First-principles data

(01-12) surface of α (corundum, R-3c) Ga2O3, bare, lowest termination found by r²SCAN+rVV10 (remark: not checked against measurements) => surface energy 1.78 J/m²